Calculated properties

DFT (LDA) run on orthorhombic ZrSi2 (zirconium disilicide) [Cmmm] (remark: doubtful: it includes the strain energy of another functional's geometry) finished: energy relative to the Cmcm structure = 103.8 meV/atom
DFT-HSE06 run on cubic ZrSi (zirconium monosilicide) [Fm-3m] (remark: doubtful: it includes the strain energy of another functional's geometry) finished: energy relative to the Cmcm structure = 252.7 meV/atom
DFT-HSE06 run on tetragonal NiB (nickel monoboride) [I41/amd] (remark: doubtful: it includes the strain energy of another functional's geometry) finished: energy relative to the Cmcm structure = 32.35 meV/atom
r2SCAN+rVV10 run on orthorhombic MgSiO3 (magnesium metasilicate) [Pmma] (remark: doubtful: it includes the strain energy of another functional's geometry) finished: energy relative to the Cmcm structure = -105.7 meV/atom
LDA+U run on monoclinic MgMoO4 (magnesium molybdate) [C2/c] (remark: doubtful: it includes the strain energy of another functional's geometry) finished: energy relative to the Cmcm structure = -18.67 meV/atom
DFT-HSE06 run on NbSi [P213] (remark: doubtful: it includes the strain energy of another functional's geometry) finished: energy relative to the Cmcm structure = 102.2 meV/atom
r2SCAN+SOC run on cubic HfSi (hafnium monosilicide) [F-43m] finished: energy relative to the Cmcm structure = 1321 meV/atom
DFT-HSE06 run on tetragonal CoB (cobalt monoboride) [I41/amd] (remark: doubtful: it includes the strain energy of another functional's geometry) finished: energy relative to the Cmcm structure = 26.97 meV/atom